Simulation summary

Formula, Symmetry, System, Theory, Remark, Theoretical bandgap [eV], lab value
PdCo2Pt5Ni2, P2/m, -1% uniaxial deformation along [100], vdW-DF2, -, 0.00, -
HfZrTa4Mo2C6, Pm, "+1.5% (010) biaxial strain, out-of-plane dimension fixed", HSE12s, -, 0.00, -
Ca4As2HBr, R3m, R3m order with 30% unlike pairs, BEEF-vdW, doubtful: the cell's symmetry or starting geometry may have kept it from a lower structure, 0.00, -
LaRhAuGa2, P4/nmm, -, PBEsol, -, 0.00, -
HfZr2PtSe8, P2/m, -, GW (G₀W₀@PBEsol), -, 0.89, -
AlN, F-43m, -, DD-RSH-CAM, -, 5.47, band gap 5.34 eV (zincblende)
ilmenite NiTiO3, R-3, -2% uniaxial strain along [0001], HSE06, -, 4.06, -
Ag2HgSiS4, Pmn2_1, "-4.5% (001) biaxial strain, out-of-plane dimension fixed", HSE06, -, 1.87, -
Ni3Si, Pm-3m, +3.6% shear strain between [110] and [001], PBEsol, -, 0.00, "unstrained Ni3Si (Pm-3m): band gap 0 eV (metallic, no gap)"
NbW2Al, I41/amd, -, HSE06, -, 0.00, -
C9H8BrNO2, P-1, P = 8 GPa, r²SCANh, -, 2.08, -
BaAg2SiSe4, I-42m, -, HSE06, -, 1.28, band gap 1.83 eV (tetragonal)